Computed values

[RPBE//rev-vdW-DF2] *HCOO → *HCO + *O over Cu(111) (remark: not checked against measurements): reaction energy with each species adsorbed separately = 1.99 eV
[PBEsol] Ca and Si co-doped wurtzite AlN (16.7% and 16.7% of cation sites, respectively), (0001) film, in-plane biaxial strain -1%, a single quasi-random Al₃₂Ca₈Si₈N₄₈ configuration (remark: the same calculation in r2SCAN+rVV10 missed its lab check): optical dielectric constant normal to the c-axis = 4.88, high-frequency dielectric constant parallel to the c axis = 5.05
[ωB97M-V//r2SCAN+rVV10] bulk MgO (space group Fm-3m), etch reaction MgO(s) + 2 HCl(g) + 2 NH3(g) → MgCl2(NH3)2(g) + H2O(g) (remark: only r2SCAN+rVV10 has a lab check's verdict): overall reaction energy per atom removed = -0.89 eV
[r2SCAN] amorphous Ga-Zn mixed oxide with a molar Ga-to-Zn ratio of 1:5, Zn atom (bonded to 4 O; 3.13 Å from the defect) at interstitial H (charge -1; as a hydroxyl; nearest metals Zn at 2.3 Å, Zn at 2.4 Å, Ga at 2.5 Å, Zn at 2.5 Å and Zn at 2.6 Å) (remark: not checked against measurements; a learned potential made the glass; it may ionize in a larger cell; metals trap two of the electrons, and in HSE06 such forms are almost never as stable as charge +1; includes a lasting rearrangement of the glass; without the cell's charged background, about 0.2 eV higher per unit of positive charge; with the core hole its sign may differ): initial-state zinc 1s core-electron binding energy minus its mean value in the film without defects = -0.20 eV, initial-state zinc 1s core-electron binding energy minus that of the same atom without the defect = -0.02 eV